{"compound": "AlBiO3", "space_group": "C2/m", "method": "HSE", "theoretical band-gap energy [eV]": 3.73}
{"compound": "InSbTe4", "space_group": "C2/m", "system": "(010)-oriented surface, 8.6 Å film", "method": "HSE", "theoretical band-gap energy [eV]": 0.00}